Calculated properties

DFT-r2SCAN run on a-Ga-Zn-O (cation ratio Ga:Zn = 2:1), Ga atom (bonded to 4 O at 1.83 to 1.91 Å), defect-free, quenched sample 4 (remark: such values missed their lab check; a learned potential made the glass) finished: quadrupole coupling C_Q of ⁷¹Ga = 18.1 MHz, field-gradient asymmetry η = 0.30
DFT-r2SCAN run on a-Ga-Zn-O (cation ratio Ga:Zn = 5:1), Ga atom (bonded to 6 O at 1.89 to 2.19 Å) (the higher in coupling of 2 such), defect-free, quenched sample 6 (remark: such values missed their lab check; a learned potential made the glass) finished: quadrupole coupling C_Q of ⁷¹Ga = 25.2 MHz, field-gradient asymmetry η = 0.33
DFT-r2SCAN run on amorphous In-Ga oxide (In:Ga = 1:5), Ga atom (bonded to 4 O at 1.81 to 1.90 Å), defect-free, quenched sample 4 (remark: such values missed their lab check; a learned potential made the glass) finished: quadrupole coupling C_Q of ⁷¹Ga = 16.7 MHz, field-gradient asymmetry η = 0.81